Calculated properties

Q: What does LDA give for monoclinic Mg2Sb3As in C2?
A: The calculated band gap is 0.87 eV.

Task: estimate the PBEsol result for monoclinic RhAs2 (rhodium arsenide) in P21/c.
Answer: calculated Eg (direct) 0.488 eV
Experiment gives it an optical gap of 1.15 eV (powder, 298 K, diffuse reflectance).